Calculated properties

interstitially incorporated O2 molecule in underdense amorphous InGaZnO4 (density 4.75 g cm⁻³), charge -2, as a peroxide ion, with O bonded to Zn at 1.99 Å, In at 2.17 Å, and O bonded to In at 2.16 Å
functional: r²SCAN
remark: a learned potential made the glass
interatomic distance in the O–O bond: 1.493 Å
harmonic frequency of the defect's highest localized mode with the host clamped: 835 cm^-1
mean QTAIM charge of those O atoms: -0.67 e